Calculations on Ba₄K₃OSb₃ (No. 63) with r2SCAN meta-GGA yield a total magnetic moment per atom of 0.00 Bohr magnetons per atom.
With r2SCAN meta-GGA, we obtain for Mn3FeS4 (P-3m1) a maximum on-site magnetic moment of 4.21 μ_B and a μ0M of 0.09 T.
Calculations on Ba₂O₄Ta (No. 139) with Eliashberg theory (on r2SCAN's linear response, with PBEsol's spin-orbit correction) yield an electron–phonon coupling constant times mean square phonon energy (r2SCAN, including any spin–orbit correction) of 485 meV² and an ω_log (r2SCAN, with any SOC correction) of 24.2 meV.
With r2SCAN meta-GGA, we obtain for Be3WN4 (P-43m) a volume per atom of 8.9 A^3/atom.
Calculations on palladium diarsenide (No. 15) with r2SCAN meta-GGA yield a bulk modulus K of 88 GPa.
With BSE on r2SCAN, we obtain for Bi₄F₂OSr₈ (No. 139) a linear dichroism at the O 1s absorption edge of 4.32 Mb and an energy of the first O K-edge peak below the conduction band minimum (BSE) of -0.6 eV.
Calculations on Ac₄Cd₃In₅ (No. 156) with DFT (PBEsol) yield a density of 8.61 g/cm3, an energy above the convex hull of competing phases of 0 meV per atom and a N(EF) of 0.37 per eV per atom.
Calculations on Ca2PbS3 (P-3m1) with r2SCAN+rVV10 yield a CB to CB+1 separation ΔE at the CBM k-point of 1.26 eV, a smallest energy separation to the next band among states near the valence band maximum of 0.84 eV, a hole effective mass in the lightest direction of 0.34 m₀, a maximum eigenvalue of the hole effective-mass tensor of 0.60 m₀, a splitting between the spin-up and spin-down valence band maxima of 0.00 eV and a splitting between the top two valence bands at the VBM of 0.93 eV.